Computed values

Formula, Symmetry, Case, Method, Shortest distance from Ge to the nearest Ge [Å], Shortest distance from Ge to the nearest Cu [Å], Shortest distance from Cu to the nearest Cu [Å]
Cu, Fm-3m, "randomly placed Ge atoms on Cu sites, 2.9 per 100 lattice sites", GGA-PBEsol, 2.78, 2.46, 2.46